Computed values

compound	method	specific resistance γR [fΩ m²]
model 2 of the Σ17(410) Cu grain boundary	r2SCAN (CP2K, on a learned potential's structure)	0.1702
copper Σ5(310) boundary with an interstitial sulfur impurity at site #1	LDA (SIESTA, on a learned potential's structure, basis: double-ζ polarised, mesh ang: 28, transmission mesh ang: 130)	0.8903
2-fold supercell of the Σ3(112) molybdenum grain boundary containing sulfur in interstice 1 and carbon in interstice 2	r2SCAN (CP2K, on a learned potential's structure)	1.260
Σ5(210) grain boundary in Cu, second form, with C in hole 1, in a 2-fold cell	LDA (CP2K, unrelaxed, minimal basis)	0.3223